Calculated properties

Crystal	Symmetry	Theory	Plasma energy of the free electrons [eV]
BiTaSe2	P-6m2	r2SCAN+rVV10, from the optical spectrum	5.03